Simulation summary

1. amorphous InGaZnO4 of low density (5.53 g/cm³), O atom (bonded to 1 Ga and 2 Zn; 2.37 Å from the defect) at interstitial H (charge +1; as a hydroxyl; nearest metals In at 2.6 Å, In at 2.7 Å, Zn at 2.8 Å, Zn at 3.0 Å and In at 3.1 Å): r²SCAN (remark: not checked against measurements; a learned potential made the glass; without the cell's charged background, about 0.2 eV higher per unit of positive charge; with the core hole its sign may differ) ΔEB(O 1s, initial state) with respect to the pristine-film O average -0.30 eV, initial-state O 1s core-level shift (CLS) from the same atom's binding energy in the pristine structure 0.06 eV